Computed values

[r2SCAN] AuSnIn2 [Pm]: mean distance d_avg of the 9 nearest atoms from the Sn site = 3.206 Å